DFT results

## Sc₂S (space group P3̄m1, #164), +3.6% uniaxial strain along [1-100]
HSE06 results
lowest zone-centre optic mode frequency (negative when imaginary): 178.6 cm⁻¹

## Cd₃HgZn₃Te₇ (space group R3m, #160)
r2SCAN results
lowest zone-centre optic mode frequency (negative when imaginary): 16.10 cm⁻¹

## CdSn₃Se₄ (space group P4/mmm, #123), +1.5% shear strain between [100] and [001]
r2SCAN results
lowest zone-centre optic mode frequency (negative when imaginary): -36.67 cm⁻¹

## Na₂LiRhCl₆ (space group R3, #146), -0.8% uniaxial strain along [0001]
PBEsol results
lowest zone-centre optic mode frequency (negative when imaginary): 58.63 cm⁻¹
ε∞ (isotropic average): 3.132
polarization-averaged long-wavelength refractive index: 1.770
signed birefringence (nε − nω): -0.145

## Hf₆N₂O (space group P3̄1m, #162)
PBEsol results
lowest zone-centre optic mode frequency (negative when imaginary): 103.3 cm⁻¹
basal-plane resistivity due to electron-phonon scattering at 300 K: 66.33 μΩ cm
e-ph resistivity at 300 K (I ∥ c): 34.95 μΩ cm
dimensionless electron–phonon coupling λel-ph: 0.507
electronic mean free path ℓ at 300 K: 3.299 nm

## GeSi₃ (space group P2/m, #10), -0.5% biaxial strain in the (010) plane
PET-OMat-S (machine-learned potential) results
lowest zone-centre optic mode frequency (negative when imaginary): 76.57 cm⁻¹

## monoclinic tungsten(VI) oxide (space group P2₁/c, #14), -2% uniaxial strain along [100]
r2SCAN results
lowest zone-centre optic mode frequency (negative when imaginary): 36.78 cm⁻¹

## wurtzite-kesterite copper zinc silicon sulfide, +2.4% biaxial strain in the (100) plane
r2SCAN results
lowest zone-centre optic mode frequency (negative when imaginary): 69.83 cm⁻¹
ε∞ (isotropic average): 6.734
polarization-averaged long-wavelength refractive index: 2.595

## RuB (space group P-6m2), +2% biaxial strain in the (10-10) plane
PBEsol results
lowest zone-centre optic mode frequency (negative when imaginary): 517.2 cm⁻¹

## rock-salt lead(II) selenide (space group Fm3̄m, #225), +4.5% shear strain between [110] and [001]
LDA results
lowest zone-centre optic mode frequency (negative when imaginary): 58.42 cm⁻¹

## Na₂SrPbCl₆ (space group R3, #146)
PBEsol results
lowest zone-centre optic mode frequency (negative when imaginary): 60.26 cm⁻¹
ε∞ (isotropic average): 3.062
polarization-averaged long-wavelength refractive index: 1.750
signed birefringence (nε − nω): -0.012

## GeSiCSn (space group Cc, #9), at 10 GPa
LDA results
lowest zone-centre optic mode frequency (negative when imaginary): 97.72 cm⁻¹

## Cu₃Ag (space group Cmmm, #65)
HSE06 results
lowest zone-centre optic mode frequency (negative when imaginary): 70.80 cm⁻¹

## Au₆Sb₃Te₂Se (space group Cm, #8)
r2SCAN results
lowest zone-centre optic mode frequency (negative when imaginary): 18.59 cm⁻¹

## Mg₂NaAlTe₄ (space group I4̄2m, #121), on the lattice of Mg2AgAlTe4
PBEsol results
lowest zone-centre optic mode frequency (negative when imaginary): 18.94 cm⁻¹
ε∞ (isotropic average): 5.693
polarization-averaged long-wavelength refractive index: 2.386
signed birefringence (nε − nω): 0.073

## RbK₃S₂ (space group P4̄m2, #115)
MACE-MPA-0 (machine-learned potential) results
lowest zone-centre optic mode frequency (negative when imaginary): 50.58 cm⁻¹

## ZrNb₃C₃ (space group R3m, #160)
MACE-MPA-0 (machine-learned potential) results
lowest zone-centre optic mode frequency (negative when imaginary): 76.22 cm⁻¹

## NiSiP (space group F4̄3m, #216)
PBEsol results
lowest zone-centre optic mode frequency (negative when imaginary): 230.0 cm⁻¹

## CdAlSbSe (space group R3m), -1% biaxial strain in the (0001) plane
r2SCAN results
lowest zone-centre optic mode frequency (negative when imaginary): 44.15 cm⁻¹

## K₂Cd₂OSe₂ (space group C2/m, #12), -3% biaxial strain in the (010) plane
PBEsol results
lowest zone-centre optic mode frequency (negative when imaginary): 64.38 cm⁻¹

## ScInY₂N₄ (space group C2/m, #12)
PBEsol results
lowest zone-centre optic mode frequency (negative when imaginary): 109.8 cm⁻¹
ε∞ (isotropic average): 9.496
average lattice thermal conductivity at 300 K: 9.259 W/m-K
average lattice thermal conductivity of the isotopically pure crystal at 300 K: 9.264 W/m-K
polarization-averaged long-wavelength refractive index: 3.082

## HfTaNb₄N₆ (space group P6̄m2, #187)
PBEsol results
lowest zone-centre optic mode frequency (negative when imaginary): 71.11 cm⁻¹
basal-plane resistivity due to electron-phonon scattering at 300 K: 21.55 μΩ cm
e-ph resistivity at 300 K (I ∥ c): 38.80 μΩ cm
dimensionless electron–phonon coupling λel-ph: 0.225
electronic mean free path ℓ at 300 K: 10.33 nm

## Ge₂Si₃C₂ (space group R3m, #160), at 2 GPa
MACE-MPA-0 (machine-learned potential) results
lowest zone-centre optic mode frequency (negative when imaginary): 43.72 cm⁻¹

## Cs2PuCl6 (space group P-3m1), +2.4% biaxial strain in the (11-20) plane, other dimensions held
PET-OMat-S (machine-learned potential) results
lowest zone-centre optic mode frequency (negative when imaginary): 19.71 cm⁻¹